* amorphous SiO2 with 4.1 OH per nm², reaction AlHMe2 → AlC2H6* + H* (AlHMe2 = hydridodimethylaluminium) at a full inhibitor layer of (dimethylamino)trimethylsilane (bound by SiMe3(NMe2) + H* → SiC3H9* + C2H7N; 2.8 per nm²), less one molecule per cell,, 1.45 nm² cell, gas at 10 Pa: transition-state theory on optB88-vdW//r2SCAN+rVV10 (remark: not checked against measurements; one patch of a glass that a learned potential made; the slab has a lower form; with estimated vibrations) log10 of the rate constant of the reaction from the adsorbed state in s⁻¹ (250 °C) 6.3
* monoclinic HfO2(-111) hydroxylated to 2.3 OH/nm² at terminal sites and 2.3 OH/nm² at bridging sites, reaction O-H* + HfCp(NMe2)3 → O-Hf(C5H5)(NMe2)2* + HNMe2 (HfCp(NMe2)3 = (cyclopentadienyl)tris(dimethylamido)hafnium), 1.31 nm² cell: rev-vdW-DF2//r2SCAN+rVV10 (remark: r2SCAN+rVV10 missed its lab check on barriers; a lower path may exist) activation barrier (from the adsorbed state) 0.15 eV, transition-state energy (relative to the separated reactants) -0.91 eV